1. clean Rh(111), surface Rh atom (bonded to 9 Rh, and to N of the adsorbate; 0.1 Å above the adsorbate-free surface's top heavy atom; one of 2 alike) beside intact adsorbed N2H4, areal coverage of 1.01 per square nanometer: r²SCAN ΔSCF on r²SCAN+rVV10 geometries core-level Rh 3d5/2 binding energy (from the Fermi level, calibrated to one measured line) 307.17 eV, core-level Rh 3d5/2 binding-energy shift (relative to the substrate's own line) -0.05 eV, initial-state part of the Rh 3d5/2 shift (relative to the substrate's own line) -0.20 eV, final-state (screening) part of the Rh 3d5/2 shift (relative to the substrate's own line) 0.15 eV